Computed values

Calculations on MnO(OH)2 (P1) with r²SCAN+rVV10 yield a calculated bandgap of 2.46 eV.
With r²SCAN+D4, we obtain for HI (C2/c) a calculated bandgap of 3.77 eV.